{"formula": "4H-SiC", "sg": "P63mc", "case": "C on Si's site next to P on Si's site, 4H polytype, charge 0, spin 1/2, on the quasi-cubic site of Si and the quasi-cubic site of Si, about C1 symmetry, nucleus: C with 3 C at 1.56 to 1.57 Å, part of the defect and with the most spin", "xc": "PBEsol on HSE06 geometries", "remark": "this charge is never the stable one", "carbon-13 contact hyperfine coupling [MHz]": 81.6, "b(¹³C) (where A∥ = a + 2b) [MHz]": 47.2, "local spin population from Voronoi analysis [electrons]": 0.440}